r²SCAN+rVV10 gives an isolated Mn adatom at the A-type step (square microfacet) of Au(111) a distance to the nearest Au atom (at the step's foot) of 2.61 Å, a Bader charge (at the step's foot) of 0.99 e and a magnitude of its Hirshfeld spin moment (at the step's foot) of 4.63 μB.